Computed values

PBEsol run on Ir3PtSi4Zr2 (P-4m2), neutral zirconium on the iridium site (ZrIr) (4-fold site), 40 atoms per supercell finished: density of states within about 0.4 eV of the Fermi level = 0.373 states/eV per atom